First-principles data

Within HISS, the (010) orthorhombic Hf2N2Se surface [No. 71] (12.3 Å thick) is found to have a computed minimum direct band gap of 3.865 eV. Within DFT-HSE06, the (11-20) trigonal Mg2Cd2S3Te surface [No. 156] (6.3 Å thick) is found to have a surface energy of 0.36 J m⁻². Cs2RuF2I2Br2 [Fmmm] was studied in DFT-PBEsol, where its net spin moment equals 0.22 Bohr magnetons per atom. the (110) tetragonal Ti3RuZn2 surface [No. 123] (10.9 Å thick) was studied in DFT-r2SCAN, where its D(E) averaged from about 0.2 eV below to about 0.2 eV above EF equals 0.814 states/eV per atom.